Calculations on a Si atom (bonded to 1 H at 1.48 Å, 2 Si at 2.35 Å and 1 Ge at 2.39 Å; bonded to the added H; 1.5 Å into the Si0.75Ge0.25 from the Si0.75Ge0.25/SiO2 interface at the channel's upper face) at a Si vacancy with added 2 H (charge 0; 2.5 Å into the Si0.75Ge0.25 from the Si0.75Ge0.25/SiO2 interface at the channel's upper face) in a stack of HfO2/SiO2 dielectric stack on the (001) surface of Si0.75Ge0.25 constrained in plane to the Si lattice constant with r2SCAN ΔSCF on HSE06 geometries (remark: atoms' shifts narrowly missed their lab check; one small model of the interface; the alloy is an ordered stand-in; the frozen core made Si's shifts 12% too large in test molecules) yield an EB(Si 2p, with defect) − EB(Si 2p, same atom without defect) of -0.14 eV. With HSE06+D3(BJ), we obtain for the S_O defect near the amorphous HfO2/1L MoS2 interface (layer: amorphous HfO2, distance from interface 2: 1.4 Å, bonded atoms: 3 Hf) (remark: one site in one model; a metastable level; includes a wider rearrangement of the stack; this method missed its lab check) a +1/0 transition energy above the valence-band top of single-layer MoS2 of 0.79 eV, a depth of the (+1/0) trap level below the conduction band edge of monolayer MoS2 of 1.33 eV, an Et − Ev (+1/0), a-HfO2 of 1.69 eV and an Ec − E(+1/0), amorphous HfO2 of 3.86 eV. With HSE06, we obtain for the complex formed by a Zr-site vacancy and F at the O position in zircon-type ZrSiO4 (charge 0, spin 1/2, about C1 symmetry, nucleus: Si with 4 O at 1.60 to 1.69 Å, 1.69 Å from the atom with the most spin) (remark: this charge is never the stable one; the isotropic part lacks core polarization) an isotropic HFCC of ²⁹Si of 32.9 MHz and an axial spin-dipolar term b of the ²⁹Si A-tensor (A∥ = a_iso + 2b) of -0.99 MHz. Calculations on a near-interface N vacancy complexed with 2 H atoms at Al2SiO5/GaN(0001) (1.5 Å from the Al2SiO5/Ga-face GaN(0001) interface (interface 1), on the GaN side) with HSE06 (remark: one site in one model; its depth differs with its charge; not checked against measurements) yield a binding energy (positive if bound) relative to 2 separate atoms of interstitial H 5.1 Å into the GaN (Fermi level at the CBM of GaN) of 3.26 eV. Calculations on O on As's site next to a vacancy of Ga in zinc-blende GaAs [F-43m] (net spin 2 μB at charge 0 and 1 μB at charge -1) with DD-r2SCAN (remark: from an extrapolated curve; such values missed their lab check) yield a relaxation energy in charge state 0, from the equilibrium geometry of charge state -1 of 0.15 eV and a S (q = 0, from the q = -1 geometry) of 14. With HISS, we obtain for C on O's site with added H near the interface of amorphous SiO2 on amorphous InGaZnO4 (1.7 Å into the amorphous InGaZnO4 from interface 1) (remark: one site in one model; one charge is only metastable; the passivant doesn't stay bonded at the defect; includes a wider rearrangement of the stack; an unsure charge correction; the same calculation in HSE06 missed its lab check) an Et − Ev (+5/+4), a-InGaZnO4 of 5.19 eV. With HSE06, we obtain for isolated arsenic adatom on an unsupported 2H-WSe2 monolayer (remark: the same atoms are lower as another defect; such sites, shapes and spins missed their lab check) a h_As above the outer atomic plane (q = 0) of 3.46 Å, a Bader charge of As for the defect in charge state 0 of 0.01 e, a spin magnetic moment per supercell, charge state -1 of 0.0 μ_B, a shortest As–Se interatomic distance at charge -1 of 2.24 Å, a h_As above the outer atomic plane (q = -1) of 2.23 Å and a Bader charge of As for the defect in charge state -1 of -0.25 e. With PBEsol, we obtain for the band of the symmetric C-H stretch of CH3 bonded to Ga (2 modes per cell) at the reacting site after the step Hf-O-H* + GaMe3 → Hf-O-GaMe2* + CH4 (earlier: HfCl4 binds at O-H and loses Cl as HCl, then H2O replaces the grafted group's Cl with OH, releasing HCl (three times)) on (101)-oriented alpha-cristobalite SiO2 with 4.9 Q3 Si-OH surface sites per nm² (in-plane cell area of 1.6 nm²) (remark: such values missed their lab check in r2SCAN+rVV10; the product may have lower forms) an intensity-weighted mean harmonic frequency of 2959 cm⁻¹.